Relaxed structures from a DFT study of these cases:
- a regular Si-Si bond with added N near the interface of SiO2 on Si(001) (model 3)
- a regular Si-Si bond near the interface of SiO2 on Si(001) (model 3)

They can include metastable forms and reference structures, such as a clean host or a free molecule. Learned potentials proposed many of the starting structures, and made any amorphous part.

A periodic cell (H6NO69Si133, net moment 1 μB), relaxed in r2SCAN:
209
Lattice="10.8886 0 0 0 10.8886 0 0.5359 0.1607 30.0152" pbc="T T T"
O 2.803 8.205 0.135
O 8.313 2.713 0.236
Si 4.403 4.104 0.645
Si 1.648 7.117 0.598
Si 3.926 9.325 0.609
Si 1.284 1.311 0.721
Si 9.137 9.107 0.736
Si 7.248 1.572 0.78
Si 9.421 3.789 0.823
Si 7.446 7.39 0.754
Si 2.809 5.417 1.83
Si 5.568 8.219 1.925
Si 2.828 0.045 1.956
Si 8.31 5.529 1.956
Si 0.085 8.217 1.964
Si 5.675 2.774 2.066
Si 8.299 10.85 2.09
Si 10.924 2.64 2.169
Si 4.211 6.771 3.243
Si 4.22 1.388 3.321
Si 1.48 4.101 3.311
Si 1.451 9.58 3.334
Si 6.978 4.176 3.396
Si 9.704 6.796 3.363
Si 6.83 9.572 3.393
Si 9.626 1.277 3.507
Si 2.842 8.158 4.618
Si 2.843 2.744 4.673
Si 8.283 2.743 4.747
Si 0.149 5.439 4.723
Si 5.543 5.478 4.707
Si 8.264 8.169 4.668
Si 5.521 0.041 4.752
Si 0.136 10.855 4.802
Si 1.504 6.821 6.045
Si 4.162 9.519 6.046
Si 1.493 1.384 6.074
Si 6.902 1.394 6.092
Si 4.192 4.099 6.053
Si 9.669 4.079 6.085
Si 6.916 6.83 6.063
Si 9.614 9.496 6.082
Si 5.54 2.748 7.425
Si 11.014 2.718 7.444
Si 8.28 5.445 7.404
Si 2.84 5.457 7.418
Si 10.995 8.145 7.407
Si 5.545 8.187 7.417
Si 2.821 10.884 7.415
Si 8.27 10.891 7.422
Si 9.639 1.347 8.789
Si 4.179 1.372 8.755
Si 1.481 4.09 8.785
Si 6.919 4.095 8.773
Si 4.197 6.816 8.785
Si 9.646 6.788 8.77
Si 1.446 9.523 8.763
Si 6.897 9.549 8.787
Si 2.847 2.727 10.128
Si 8.265 2.714 10.116
Si 5.563 5.448 10.127
Si 10.996 5.429 10.127
Si 8.268 8.149 10.095
Si 2.808 8.178 10.115
Si 5.522 10.927 10.115
Si 10.992 10.863 10.143
Si 1.492 1.347 11.469
Si 6.859 1.403 11.485
Si 4.216 4.083 11.492
Si 9.631 4.063 11.47
Si 1.483 6.779 11.48
Si 6.921 6.804 11.485
Si 9.61 9.486 11.473
Si 4.149 9.575 11.454
Si 5.516 8.204 12.743
Si 8.183 10.845 12.739
Si 11.024 2.716 12.777
Si 2.884 5.448 12.831
Si 8.257 5.396 12.826
Si 10.958 8.095 12.803
Si 5.553 2.777 12.906
Si 2.852 10.929 12.872
Si 9.555 1.357 13.998
Si 1.523 4.058 14.143
Si 1.478 9.459 14.101
Si 9.621 6.693 14.196
Si 4.244 6.871 14.162
Si 6.821 9.513 14.155
Si 4.237 1.396 14.287
Si 6.9 4.157 14.308
Si 10.573 10.483 15.088
Si 8.282 8.176 15.414
Si 8.288 2.65 15.474
Si 11.032 5.342 15.53
Si 2.794 8.144 15.486
Si 2.919 2.834 15.599
Si 5.666 5.719 15.642
Si 5.565 10.867 15.644
N 9.468 9.378 15.886
O 1.982 1.884 16.627
Si 9.998 3.605 16.735
O 10.812 0.229 16.794
Si 1.659 6.584 16.825
Si 7.172 1.194 16.942
Si 4.027 4.562 16.858
Si 3.974 9.598 16.859
Si 6.943 7.192 17.173
Si 0.502 1.795 17.254
O 2.812 5.55 17.388
Si 9.505 10.129 17.384
H 3.048 10.519 17.578
O 8.271 0.204 17.721
O 6.553 2.102 18.143
H 9.609 3.994 18.106
O 0.949 7.345 18.095
O 4.811 4.065 18.199
Si 5.372 8.533 18.352
O 9.872 9.13 18.579
O 0.482 1.513 18.827
Si 6.159 3.487 18.871
O 7.415 4.526 18.858
O 9.521 6.472 18.942
Si 10.578 7.701 19.03
Si 7.926 6.071 19.095
O 5.968 9.811 19.225
O 4.779 7.486 19.491
Si 10.939 1.227 20.346
O 5.765 3.174 20.391
O 9.327 1.06 20.525
O 11.105 8.031 20.524
O 7.704 6.342 20.698
Si 5.644 10.36 20.721
O 4.715 0.786 20.775
O 0.717 10.697 20.786
O 3.199 2.861 21.078
Si 4.544 7.627 21.098
O 0.557 2.503 21.151
Si 4.705 2.329 21.266
O 3.031 7.171 21.447
O 7.048 10.754 21.398
O 4.85 9.173 21.498
Si 10.971 9.358 21.456
O 1.58 4.876 21.574
Si 8.599 0.137 21.66
O 9.385 9.609 21.701
Si 1.806 3.27 21.81
O 5.518 6.681 21.962
Si 7.015 6.117 22.156
Si 2.373 6.028 22.386
O 7.001 4.557 22.614
O 5.239 2.52 22.784
O 0.833 9.125 22.855
O 8.768 0.887 23.068
O 3.557 5.234 23.154
O 1.757 2.777 23.336
O 7.718 6.968 23.344
O 1.444 6.682 23.525
Si 6.249 3.5 23.599
H 2.22 3.259 24.03
Si 0.697 8.02 24.026
O 10.048 7.656 24.251
O 7.278 2.566 24.418
Si 8.133 1.196 24.513
O 5.412 4.353 24.693
Si 4 5.126 24.697
Si 8.586 7.196 24.694
O 7.204 10.818 24.954
O 4.12 6.589 25.346
O 2.822 4.238 25.383
O 1.321 8.585 25.383
O 9.377 1.43 25.515
O 8.676 5.793 25.514
O 7.99 8.373 25.647
O 5.471 8.841 25.756
H 2.836 10.565 25.842
Si 6.921 9.558 25.942
O 0.786 2.727 26.192
Si 4.584 7.671 26.459
Si 2.162 9.428 26.477
Si 10.186 2.241 26.651
Si 2.072 3.58 26.66
O 9.351 3.597 26.977
Si 8.971 5.177 26.985
O 3.278 8.396 27.084
O 3.145 2.6 27.359
O 5.306 4.155 27.435
O 6.977 10.17 27.447
O 1.678 4.793 27.638
O 10.209 6.02 27.638
O 5.436 6.839 27.567
O 1.149 9.986 27.608
O 5.413 1.442 27.722
O 10.373 1.196 27.88
O 7.627 5.352 27.859
Si 4.601 2.807 28.024
Si 6.043 5.44 28.127
Si 6.17 0.222 28.493
Si 0.578 5.542 28.554
Si 11.033 10.779 28.597
O 9.919 9.745 29.172
O 1.346 6.759 29.286
H 7.7 7.318 29.334
O 5.092 10.187 29.276
O 7.212 0.919 29.5
O 4.447 3.087 29.611
O 10.882 4.467 29.597
H 2.337 2.396 29.723
O 5.777 5.347 29.728
O 0.927 0.357 29.925

A periodic cell (H6NO69Si133, charge -1), relaxed in r2SCAN:
209
Lattice="10.8886 0 0 0 10.8886 0 0.5359 0.1607 30.0152" pbc="T T T"
O 2.793 8.177 0.131
O 8.312 2.689 0.226
Si 4.378 4.081 0.645
Si 1.638 7.089 0.59
Si 3.91 9.301 0.607
Si 1.261 1.287 0.726
Si 7.428 7.362 0.729
Si 9.118 9.08 0.703
Si 7.237 1.558 0.772
Si 9.422 3.764 0.81
Si 2.788 5.39 1.826
Si 2.807 0.012 1.95
Si 8.296 5.501 1.93
Si 0.063 8.187 1.939
Si 5.554 8.187 1.909
Si 5.657 2.745 2.052
Si 8.282 10.818 2.065
Si 10.914 2.62 2.171
Si 4.196 6.737 3.226
Si 4.206 1.353 3.308
Si 1.468 4.074 3.31
Si 9.689 6.761 3.341
Si 1.429 9.539 3.316
Si 6.967 4.141 3.373
Si 6.819 9.538 3.373
Si 9.611 1.237 3.485
Si 2.821 8.116 4.599
Si 8.247 8.128 4.647
Si 2.829 2.704 4.66
Si 8.265 2.699 4.724
Si 0.128 5.406 4.712
Si 5.524 5.433 4.68
Si 5.505 10.888 4.735
Si 0.114 10.809 4.782
Si 1.475 1.335 6.046
Si 4.181 4.056 6.037
Si 1.488 6.781 6.033
Si 6.894 6.779 6.029
Si 4.143 9.472 6.023
Si 6.887 1.351 6.075
Si 9.649 4.032 6.062
Si 9.596 9.449 6.066
Si 5.524 2.701 7.413
Si 10.994 2.662 7.416
Si 2.824 5.408 7.404
Si 8.248 5.391 7.374
Si 5.523 8.127 7.384
Si 10.974 8.099 7.396
Si 2.798 10.835 7.39
Si 8.249 10.84 7.407
Si 4.158 1.315 8.728
Si 9.612 6.726 8.734
Si 1.429 9.479 8.749
Si 9.626 1.293 8.773
Si 1.464 4.026 8.754
Si 6.905 4.043 8.765
Si 4.185 6.764 8.771
Si 6.871 9.48 8.752
Si 2.824 2.664 10.11
Si 8.251 2.652 10.112
Si 5.548 5.396 10.129
Si 10.956 5.354 10.084
Si 2.79 8.127 10.101
Si 8.237 8.082 10.071
Si 5.493 10.85 10.081
Si 10.977 10.815 10.145
Si 6.838 1.307 11.441
Si 1.436 6.707 11.41
Si 9.579 9.417 11.444
Si 1.48 1.301 11.482
Si 4.193 4.012 11.475
Si 9.623 3.997 11.474
Si 6.909 6.752 11.493
Si 4.131 9.52 11.455
Si 8.155 10.77 12.738
Si 11.007 2.645 12.824
Si 8.238 5.317 12.841
Si 2.823 5.393 12.778
Si 10.929 8.003 12.766
Si 5.488 8.144 12.76
Si 5.544 2.672 12.874
Si 2.818 10.862 12.902
Si 9.542 1.234 14.017
Si 4.213 6.742 14.107
Si 1.383 9.388 14.079
Si 1.526 4.016 14.167
Si 9.625 6.618 14.202
Si 6.813 9.447 14.18
Si 4.225 1.343 14.312
Si 6.838 4.068 14.274
Si 10.604 10.47 15.302
Si 2.784 8.087 15.41
Si 8.343 8.151 15.413
Si 8.303 2.6 15.453
Si 5.785 5.778 15.529
Si 3.028 2.902 15.648
Si 11.057 5.319 15.578
Si 5.602 10.859 15.686
N 9.481 9.366 16.014
O 0.407 0.343 16.559
Si 10.039 3.534 16.714
Si 4.192 4.645 16.753
Si 3.969 9.537 16.784
O 2.193 2.189 16.893
Si 1.733 6.57 16.852
Si 7.259 1.193 17.019
Si 0.657 1.791 17.228
O 2.937 5.568 17.334
Si 7.353 7.75 17.548
H 3.027 10.454 17.486
Si 8.877 9.535 17.638
O 8.321 0.188 17.791
H 9.582 3.932 18.064
O 4.935 4.11 18.114
O 6.735 2.21 18.188
O 1.114 7.301 18.186
Si 5.369 8.633 18.377
O 10.092 9.143 18.674
O 0.496 1.479 18.794
Si 6.266 3.607 18.854
O 7.466 4.72 18.886
O 9.723 6.45 19.098
Si 10.758 7.716 19.124
Si 8.094 6.208 19.204
O 5.751 10.014 19.214
O 4.829 7.572 19.53
Si 10.972 1.269 20.31
O 5.819 3.283 20.372
O 9.364 1.115 20.547
O 0.387 8.075 20.629
O 7.844 6.436 20.813
Si 5.612 10.465 20.755
O 4.724 0.904 20.905
O 0.769 10.784 20.867
O 3.242 3.018 21.043
O 0.59 2.593 21.059
Si 4.597 7.702 21.13
Si 4.74 2.478 21.259
O 7.085 10.768 21.33
O 3.087 7.244 21.486
Si 11.035 9.428 21.499
Si 8.626 0.165 21.636
O 1.582 4.971 21.574
O 4.888 9.246 21.558
Si 1.817 3.357 21.747
O 9.432 9.647 21.698
O 5.572 6.736 21.978
Si 7.073 6.201 22.212
Si 2.398 6.099 22.39
O 7.082 4.642 22.683
O 5.245 2.682 22.789
O 0.831 9.221 22.947
O 8.729 0.903 23.065
O 3.571 5.282 23.162
O 1.755 2.827 23.267
O 7.71 7.067 23.428
O 1.484 6.753 23.544
Si 6.284 3.591 23.629
H 2.262 3.269 23.954
Si 0.721 8.069 24.067
O 10.085 7.66 24.311
O 7.266 2.597 24.443
Si 8.106 1.214 24.506
O 5.448 4.448 24.727
Si 4.002 5.157 24.701
Si 8.613 7.243 24.752
O 7.176 10.84 24.964
O 2.848 4.219 25.366
O 4.063 6.609 25.387
O 1.34 8.598 25.446
O 9.354 1.426 25.515
O 8.666 5.822 25.549
O 8.047 8.427 25.716
O 5.502 8.816 25.748
H 2.85 10.595 25.866
Si 6.928 9.574 25.951
O 0.776 2.711 26.15
Si 4.592 7.679 26.475
Si 2.191 9.456 26.514
Si 10.181 2.235 26.632
Si 2.057 3.573 26.62
O 9.363 3.599 26.972
Si 8.955 5.171 27.002
O 3.322 8.444 27.126
O 3.105 2.594 27.358
O 5.269 4.145 27.442
O 6.954 10.18 27.457
O 1.638 4.791 27.583
O 5.442 6.829 27.573
O 5.369 1.433 27.723
O 10.173 6.019 27.685
O 1.189 10.013 27.656
O 10.377 1.195 27.868
O 7.605 5.301 27.873
Si 4.56 2.798 28.023
Si 6.023 5.42 28.131
Si 6.138 0.223 28.495
Si 0.568 5.519 28.546
Si 11.018 10.779 28.603
O 9.901 9.725 29.139
O 1.353 6.728 29.271
H 7.675 7.292 29.311
O 5.071 10.181 29.282
O 7.185 0.928 29.488
O 4.405 3.072 29.612
O 10.904 4.426 29.592
H 2.313 2.341 29.7
O 5.752 5.327 29.731
O 0.848 0.352 29.969

A periodic cell (H6NO69Si133, net moment 1 μB), relaxed in r2SCAN:
209
Lattice="10.8886 0 0 0 10.8886 0 0.5359 0.1607 30.0152" pbc="T T T"
O 2.803 8.19 0.131
O 8.319 2.701 0.227
Si 4.394 4.093 0.639
Si 1.647 7.102 0.586
Si 3.922 9.313 0.6
Si 1.273 1.298 0.718
Si 7.441 7.373 0.731
Si 9.13 9.091 0.707
Si 7.247 1.567 0.768
Si 9.429 3.776 0.809
Si 2.801 5.402 1.821
Si 2.82 0.028 1.944
Si 8.308 5.514 1.933
Si 0.076 8.201 1.941
Si 5.566 8.2 1.907
Si 5.671 2.76 2.052
Si 8.295 10.832 2.067
Si 10.925 2.631 2.166
Si 4.209 6.751 3.224
Si 4.218 1.369 3.303
Si 1.48 4.087 3.303
Si 9.701 6.777 3.34
Si 1.443 9.556 3.314
Si 6.979 4.157 3.375
Si 6.83 9.553 3.372
Si 9.623 1.253 3.486
Si 2.835 8.134 4.596
Si 8.261 8.146 4.646
Si 2.842 2.721 4.656
Si 8.278 2.716 4.725
Si 0.142 5.421 4.707
Si 5.539 5.452 4.683
Si 5.517 10.906 4.731
Si 0.129 10.827 4.782
Si 1.489 1.355 6.045
Si 4.192 4.073 6.034
Si 1.501 6.798 6.028
Si 6.911 6.801 6.033
Si 4.157 9.492 6.02
Si 6.898 1.368 6.071
Si 9.665 4.051 6.06
Si 9.609 9.467 6.064
Si 5.537 2.719 7.409
Si 11.01 2.683 7.416
Si 2.836 5.428 7.399
Si 8.269 5.412 7.375
Si 10.99 8.117 7.392
Si 5.538 8.152 7.384
Si 2.814 10.856 7.389
Si 8.262 10.86 7.403
Si 4.172 1.338 8.731
Si 9.634 6.747 8.739
Si 1.442 9.498 8.745
Si 9.638 1.312 8.766
Si 1.479 4.048 8.755
Si 6.919 4.063 8.756
Si 4.198 6.786 8.762
Si 6.884 9.508 8.756
Si 2.836 2.686 10.113
Si 8.266 2.676 10.104
Si 5.56 5.415 10.116
Si 10.982 5.378 10.095
Si 2.808 8.15 10.095
Si 8.254 8.107 10.069
Si 10.989 10.836 10.136
Si 5.509 10.882 10.09
Si 6.858 1.345 11.45
Si 1.467 6.736 11.422
Si 9.594 9.442 11.441
Si 1.486 1.32 11.476
Si 4.21 4.04 11.472
Si 9.641 4.011 11.467
Si 6.92 6.768 11.476
Si 4.138 9.547 11.453
Si 5.509 8.171 12.74
Si 8.178 10.803 12.735
Si 11.016 2.658 12.825
Si 8.26 5.343 12.82
Si 2.849 5.408 12.794
Si 10.954 8.039 12.764
Si 5.55 2.709 12.883
Si 2.82 10.886 12.899
Si 9.558 1.253 14.035
Si 4.213 6.817 14.113
Si 1.392 9.421 14.096
Si 1.525 4.038 14.166
Si 9.655 6.63 14.173
Si 6.812 9.487 14.156
Si 4.228 1.365 14.301
Si 6.907 4.075 14.28
Si 8.348 8.164 15.342
Si 10.605 10.483 15.322
Si 2.771 8.117 15.445
Si 8.316 2.589 15.494
Si 5.717 5.714 15.53
Si 3.011 2.904 15.635
Si 11.047 5.322 15.577
Si 5.575 10.862 15.671
N 9.474 9.349 15.995
O 0.365 0.333 16.616
Si 10.049 3.539 16.738
Si 4.136 4.636 16.838
Si 3.957 9.566 16.815
O 2.192 2.172 16.875
Si 1.694 6.584 16.858
Si 7.204 1.165 17.009
Si 0.658 1.792 17.253
O 2.895 5.582 17.37
Si 7.247 7.607 17.448
H 3.023 10.495 17.51
Si 8.798 9.475 17.579
O 8.218 0.103 17.773
H 9.6 3.945 18.087
O 6.66 2.166 18.175
O 4.885 4.097 18.176
O 1.039 7.321 18.164
Si 5.346 8.61 18.389
O 9.92 9.055 18.682
O 0.515 1.52 18.822
Si 6.226 3.553 18.884
O 7.435 4.652 18.87
O 9.674 6.381 19.068
Si 10.677 7.669 19.125
Si 8.049 6.143 19.188
O 5.793 9.96 19.231
O 4.805 7.538 19.522
Si 10.965 1.24 20.326
O 5.807 3.226 20.398
O 9.353 1.078 20.531
O 11.209 8.037 20.611
O 7.793 6.403 20.782
Si 5.614 10.424 20.773
O 0.752 10.729 20.82
O 4.714 0.857 20.902
O 0.578 2.53 21.129
O 3.228 2.965 21.063
Si 4.569 7.663 21.131
Si 4.724 2.425 21.291
O 7.077 10.742 21.356
O 3.06 7.2 21.471
Si 11.016 9.393 21.495
Si 8.62 0.15 21.649
O 1.571 4.92 21.594
O 4.869 9.206 21.552
O 9.422 9.632 21.723
Si 1.813 3.309 21.791
O 5.55 6.702 21.971
Si 7.052 6.169 22.205
Si 2.383 6.061 22.4
O 7.062 4.609 22.663
O 5.24 2.635 22.812
O 0.849 9.184 22.92
O 8.735 0.915 23.059
O 3.568 5.26 23.166
O 1.78 2.79 23.312
O 7.708 7.038 23.405
O 1.471 6.722 23.547
Si 6.279 3.567 23.636
H 2.278 3.249 23.996
Si 0.717 8.049 24.06
O 10.072 7.663 24.282
Si 8.12 1.213 24.511
O 7.274 2.592 24.451
O 5.449 4.438 24.724
Si 4.006 5.153 24.707
Si 8.607 7.231 24.734
O 7.193 10.834 24.957
O 2.853 4.222 25.379
O 4.076 6.612 25.374
O 1.332 8.586 25.435
O 9.371 1.427 25.512
O 8.675 5.814 25.535
O 8.034 8.411 25.696
O 5.497 8.829 25.747
H 2.84 10.587 25.842
Si 6.932 9.572 25.947
O 0.785 2.72 26.166
Si 4.592 7.685 26.469
Si 2.184 9.452 26.499
Si 10.187 2.24 26.637
Si 2.067 3.576 26.637
O 9.361 3.6 26.972
Si 8.963 5.174 26.994
O 3.315 8.442 27.114
O 3.119 2.595 27.368
O 5.279 4.153 27.44
O 6.968 10.181 27.452
O 1.657 4.797 27.6
O 5.443 6.838 27.569
O 1.183 10.014 27.639
O 5.391 1.441 27.719
O 10.186 6.021 27.67
O 10.377 1.201 27.874
O 7.614 5.32 27.866
Si 4.578 2.803 28.023
Si 6.032 5.431 28.125
Si 6.155 0.228 28.489
Si 0.576 5.532 28.544
Si 11.027 10.785 28.598
O 9.912 9.733 29.146
O 1.354 6.745 29.273
H 7.689 7.299 29.313
O 5.084 10.189 29.277
O 7.199 0.928 29.491
O 4.429 3.075 29.614
O 10.908 4.446 29.595
H 2.326 2.361 29.701
O 5.764 5.339 29.728
O 0.874 0.356 29.957

A periodic cell (H6NO69Si133, charge +1), relaxed in r2SCAN:
209
Lattice="10.8886 0 0 0 10.8886 0 0.5359 0.1607 30.0152" pbc="T T T"
O 2.814 8.205 0.131
O 8.325 2.714 0.231
Si 4.414 4.106 0.633
Si 1.658 7.118 0.585
Si 3.936 9.326 0.595
Si 1.289 1.311 0.708
Si 7.455 7.388 0.739
Si 9.146 9.104 0.72
Si 7.259 1.574 0.768
Si 9.433 3.789 0.813
Si 2.819 5.418 1.817
Si 2.837 0.046 1.94
Si 8.32 5.53 1.941
Si 0.094 8.218 1.95
Si 5.579 8.218 1.91
Si 5.687 2.776 2.054
Si 8.311 10.849 2.076
Si 0.047 2.641 2.161
Si 4.223 6.77 3.227
Si 4.231 1.389 3.304
Si 1.492 4.103 3.297
Si 9.715 6.795 3.346
Si 1.461 9.58 3.317
Si 6.991 4.176 3.382
Si 6.842 9.571 3.376
Si 9.638 1.274 3.493
Si 2.852 8.158 4.6
Si 5.532 0.041 4.733
Si 2.856 2.744 4.656
Si 8.295 2.741 4.731
Si 0.16 5.44 4.707
Si 5.555 5.477 4.692
Si 8.277 8.168 4.651
Si 0.149 10.852 4.787
Si 4.205 4.098 6.037
Si 1.516 6.822 6.028
Si 6.93 6.828 6.046
Si 4.173 9.519 6.026
Si 1.507 1.382 6.054
Si 6.912 1.392 6.074
Si 9.683 4.077 6.066
Si 9.626 9.492 6.066
Si 0.14 2.715 7.425
Si 5.553 2.746 7.412
Si 8.294 5.441 7.386
Si 2.852 5.457 7.402
Si 11.008 8.143 7.393
Si 5.556 8.187 7.395
Si 2.835 10.886 7.398
Si 8.279 10.888 7.403
Si 4.19 1.373 8.743
Si 1.458 9.525 8.745
Si 9.651 1.343 8.766
Si 1.498 4.084 8.766
Si 6.935 4.091 8.757
Si 4.213 6.816 8.765
Si 9.661 6.78 8.754
Si 6.904 9.547 8.768
Si 2.856 2.725 10.126
Si 8.285 2.709 10.106
Si 5.575 5.444 10.115
Si 11.014 5.418 10.118
Si 8.273 8.14 10.076
Si 2.827 8.183 10.1
Si 5.536 10.93 10.109
Si 11.004 10.867 10.13
Si 9.613 9.479 11.443
Si 1.494 1.353 11.469
Si 6.879 1.404 11.479
Si 9.657 4.044 11.468
Si 4.233 4.083 11.489
Si 1.509 6.773 11.455
Si 6.934 6.795 11.475
Si 4.159 9.584 11.45
Si 5.525 8.199 12.736
Si 8.21 10.85 12.742
Si 11.031 2.695 12.82
Si 2.901 5.448 12.842
Si 8.271 5.372 12.823
Si 10.982 8.091 12.772
Si 5.574 2.782 12.925
Si 2.84 10.931 12.882
Si 9.574 1.309 14.05
Si 1.431 9.473 14.096
Si 6.81 9.537 14.135
Si 1.537 4.065 14.163
Si 9.691 6.64 14.155
Si 4.256 6.891 14.178
Si 4.223 1.412 14.29
Si 6.945 4.147 14.35
Si 8.388 8.215 15.26
Si 10.66 10.553 15.307
Si 8.321 2.609 15.539
Si 2.766 8.164 15.481
Si 3.012 2.941 15.635
Si 11.05 5.326 15.575
Si 5.535 10.875 15.64
Si 5.773 5.82 15.663
N 9.536 9.363 15.938
O 0.361 0.35 16.661
Si 10.065 3.553 16.765
O 2.212 2.197 16.884
Si 4.117 4.678 16.881
Si 1.663 6.608 16.852
Si 3.963 9.595 16.858
Si 7.13 1.148 16.969
Si 0.68 1.82 17.28
Si 7.081 7.342 17.3
O 2.871 5.625 17.396
Si 8.78 9.463 17.439
H 3.06 10.527 17.589
O 8.088 10.884 17.711
H 9.642 3.957 18.119
O 0.923 7.342 18.117
O 6.558 2.08 18.17
O 4.832 4.072 18.203
Si 5.344 8.57 18.405
O 9.629 8.875 18.66
O 0.52 1.571 18.849
Si 6.156 3.466 18.899
O 7.399 4.523 18.856
O 9.606 6.258 19.03
Si 10.556 7.576 19.101
Si 7.986 6.017 19.164
O 5.877 9.866 19.262
O 4.782 7.485 19.506
Si 10.937 1.208 20.332
O 5.749 3.153 20.409
O 9.32 1.034 20.502
O 11.096 7.993 20.558
O 7.726 6.336 20.737
O 0.705 10.658 20.737
Si 5.613 10.364 20.793
O 4.686 0.781 20.876
O 3.183 2.871 21.1
Si 4.536 7.603 21.125
O 0.539 2.445 21.212
Si 4.682 2.339 21.315
O 3.024 7.132 21.438
O 7.048 10.727 21.408
O 4.842 9.145 21.539
Si 10.97 9.347 21.464
O 1.546 4.851 21.609
Si 8.601 0.135 21.662
O 9.388 9.608 21.725
Si 1.782 3.243 21.844
O 5.52 6.648 21.961
Si 7.02 6.109 22.192
Si 2.359 6.005 22.4
O 7.025 4.547 22.631
O 5.227 2.551 22.823
O 0.851 9.128 22.855
O 8.757 0.916 23.053
O 3.554 5.222 23.161
O 1.768 2.757 23.372
O 7.701 6.979 23.371
O 1.451 6.686 23.537
Si 6.26 3.511 23.631
H 2.248 3.245 24.049
Si 0.702 8.025 24.03
O 10.049 7.663 24.232
O 7.275 2.565 24.448
Si 8.141 1.199 24.513
O 5.435 4.394 24.708
Si 4.005 5.136 24.704
Si 8.597 7.202 24.706
O 7.223 10.811 24.945
O 4.107 6.605 25.34
O 2.844 4.232 25.393
O 1.314 8.589 25.392
O 9.392 1.428 25.508
O 8.695 5.792 25.511
O 8.011 8.373 25.668
O 5.488 8.841 25.748
H 2.834 10.574 25.82
Si 6.936 9.558 25.941
O 0.792 2.73 26.195
Si 4.589 7.681 26.452
Si 2.169 9.44 26.471
Si 10.193 2.242 26.647
Si 2.08 3.579 26.663
O 9.354 3.595 26.978
Si 8.976 5.174 26.984
O 3.29 8.416 27.081
O 3.144 2.594 27.37
O 5.304 4.156 27.435
O 6.989 10.175 27.444
O 1.689 4.798 27.636
O 10.21 6.018 27.645
O 5.435 6.84 27.56
O 1.168 10.001 27.611
O 5.422 1.445 27.717
O 10.375 1.2 27.88
O 7.628 5.353 27.851
Si 4.605 2.805 28.021
Si 6.045 5.443 28.116
Si 6.179 0.225 28.483
Si 0.587 5.543 28.547
Si 11.039 10.783 28.59
O 9.927 9.74 29.16
O 1.351 6.763 29.281
H 7.708 7.313 29.32
O 5.102 10.19 29.269
O 7.218 0.919 29.497
O 4.456 3.081 29.613
O 10.903 4.467 29.599
H 2.343 2.392 29.708
O 5.783 5.351 29.721
O 0.917 0.358 29.933
